Crystal, Symmetry, Case, Method, "avg. 1NN radial relaxation around the defect (+ outward, − inward) [Å]", Largest host-atom relaxation distance [Å]
BaCo2Ga9, P6/mmm, "neutral V_Ga center (2-fold site), supercell of 24 atoms", r2SCAN, 0.016, 0.102